Calculated properties

1. diamond cubic silicon (Fd3̄m, #227), Pt_{Si}-Cᵢ pair, charge -1, spin 1/2, about Cs symmetry, nucleus: Si with 4 Si at 2.33 to 2.37 Å, 3.29 Å from the atom with the most spin, mean of 2 alike: DD-PBE0 on HSE06 geometries site spin magnetisation (Voronoi-cell integration) 0.041 electrons
2. wurtzite gallium nitride (P6₃mc, #186), Cu_{Ga} defect, charge 0, spin 1, about Cs symmetry, nucleus: Cu with 4 N at 1.96 to 1.99 Å, part of the defect and with the most spin: r2SCAN on HSE06 geometries site spin magnetisation (Voronoi-cell integration) 0.786 electrons
3. monoclinic HfO2 (P21/c), F on O's site, charge 0, spin 1/2, on the O site with 3 Hf at a mean 2.08 Å, about C1 symmetry, nucleus: Hf with 6 O at 2.07 to 2.27 Å and 1 F at 2.21 Å, with the most spin: r2SCAN on HSE06 geometries site spin magnetisation (Voronoi-cell integration) 0.262 electrons
4. 4H-silicon carbide, Cr_{Si} defect, 4H polytype, charge +1, spin 1/2, on the hexagonal site of Si, about C1 symmetry, nucleus: C with 1 Cr at 1.89 Å and 3 Si at 1.91 Å, 1.89 Å from the atom with the most spin: r2SCAN on HSE06 geometries site spin magnetisation (Voronoi-cell integration) -0.039 electrons
5. α-quartz silica (P3₂21, #154), Hᵢ defect, charge 0, spin 1/2, about C2 symmetry, nucleus: Si with 4 O at 1.61 Å, 3.62 Å from the atom with the most spin, mean of 2 alike: DD-PBE0 on HSE06 geometries (remark: this charge is never the stable one) site spin magnetisation (Voronoi-cell integration) 0.002 electrons
6. beta-silicon nitride, Sb_{N} defect, charge -3, spin 1/2, on the N site with 3 Si at a mean 1.74 Å, about C1 symmetry, nucleus: Si with 3 N at 1.78 to 1.84 Å and 1 Sb at 2.49 Å, 2.49 Å from the atom with the most spin: HSE06 hybrid DFT (remark: this charge is never the stable one) site spin magnetisation (Voronoi-cell integration) 0.149 electrons, s contribution to the site's PAW-sphere spin magnetisation 0.010 electrons, p-projected spin magnetization within the atom's PAW sphere 0.029 electrons, d-orbital spin population in the atom's PAW sphere 0.020 electrons
7. zinc-blende SiGe (F-43m), interstitial H, an ordered alloy, charge 0, spin 1/2, about C3v symmetry, nucleus: Si with 4 Ge at 2.40 to 2.41 Å, 6.11 Å from the atom with the most spin, mean of 3 alike: r2SCAN on HSE06 geometries (remark: this charge is never the stable one; probably depends on the cell's size; sensitive to the k-mesh) site spin magnetisation (Voronoi-cell integration) 0.009 electrons
8. zinc-blende gallium arsenide (F4̄3m, #216), N_{As}-V_{Ga} pair, charge -1, spin 1, about Cs symmetry, nucleus: Ga with 4 As at 2.46 to 2.49 Å, 4.5 Å from the atom with the most spin, mean of 2 alike: HSE06 hybrid DFT site spin magnetisation (Voronoi-cell integration) 0.036 electrons, s contribution to the site's PAW-sphere spin magnetisation 0.002 electrons, p-projected spin magnetization within the atom's PAW sphere 0.021 electrons, d-orbital spin population in the atom's PAW sphere 0.005 electrons
9. tetragonal rutile tin dioxide, V_{Sn} defect, charge -1, spin 1/2, about C1 symmetry, nucleus: Sn with 6 O at 2.00 to 2.26 Å, 3.07 Å from the atom with the most spin: PBEsol on HSE06 geometries (remark: the state is in doubt) site spin magnetisation (Voronoi-cell integration) 0.000 electrons
10. IGZO (InGaZnO₄) (P2/m, #10), Os_{Ga} defect, Ga and Zn ordered in rows, charge +3, spin 1, about Cs symmetry, nucleus: Os with 5 O at 1.76 to 2.06 Å, part of the defect and with the most spin: DD-PBE0 on HSE06 geometries site spin magnetisation (Voronoi-cell integration) 1.227 electrons
11. hexagonal La2O3 (P-3m1), interstitial O, charge -1, spin 1/2, about C2h symmetry, nucleus: La with 7 O at 2.27 to 2.80 Å, 4.89 Å from the atom with the most spin, mean of 4 alike: HSE06 hybrid DFT (remark: this charge is never the stable one) site spin magnetisation (Voronoi-cell integration) 0.000 electrons
12. Si2N2O (Cmc21), vacancy of O next to a vacancy of Si, charge -1, spin 1/2, about C1 symmetry, nucleus: Si with 1 O at 1.64 Å and 3 N at 1.69 to 1.76 Å, 1.69 Å from the atom with the most spin: HSE06 hybrid DFT site spin magnetisation (Voronoi-cell integration) 0.007 electrons, s contribution to the site's PAW-sphere spin magnetisation -0.004 electrons, p-projected spin magnetization within the atom's PAW sphere -0.005 electrons, d-orbital spin population in the atom's PAW sphere 0.010 electrons
13. monoclinic zirconia (P2₁/c, #14), Oᵢ defect, charge +1, spin 1/2, about C1 symmetry, nucleus: Zr with 8 O at 2.10 to 2.30 Å, 2.19 Å from the atom with the most spin: HSE06 hybrid DFT (remark: this charge is never the stable one) site spin magnetisation (Voronoi-cell integration) -0.013 electrons, s contribution to the site's PAW-sphere spin magnetisation -0.002 electrons, p-projected spin magnetization within the atom's PAW sphere -0.001 electrons, d-orbital spin population in the atom's PAW sphere -0.010 electrons
14. ordered Hf₀.₅Zr₀.₅O₂ (Pc, #7), F_{O}-Hᵢ pair, polar orthorhombic phase, Hf and Zr in alternate (001) planes, charge -1, spin 1/2, on the O site with 1 Hf and 2 Zr at a mean 2.11 Å, about C1 symmetry, nucleus: F with 2 Hf at 2.08 to 2.68 Å, 1 H at 2.10 Å, 2 Zr at 2.15 to 2.50 Å and 1 O at 2.38 Å, part of the defect, 2.15 Å from the atom with the most spin: r2SCAN on HSE06 geometries (remark: this charge is never the stable one) site spin magnetisation (Voronoi-cell integration) 0.040 electrons